[r2SCAN+SOC] trigonal Fr₃Sb₂Cl₉ in P-3m1, trigonal: valence spin splitting = 0.00 meV, valence spin splitting coefficient α = 0.00 eV Å, conduction spin splitting = 0.00 meV, conduction spin splitting coefficient α = 0.00 eV Å
[r2SCAN+SOC] monoclinic C₉H₁₅NO₇ in P2₁, monoclinic: valence spin splitting = 0.00 meV, conduction spin splitting = 0.00 meV
[r2SCAN+SOC] rhombohedral Na₃Sc₃TiS₈ in R-3m, rhombohedral: valence spin splitting = 0.00 meV, valence spin splitting coefficient α = 0.00 eV Å, conduction spin splitting = 0.00 meV, conduction spin splitting coefficient α = 0.00 eV Å
[r2SCAN+SOC] tetragonal Cs₂SrMgAs₂ in P-4m2, tetragonal: valence spin splitting = 0.00 meV, conduction spin splitting = 0.00 meV, conduction spin splitting coefficient α = 0.06 eV Å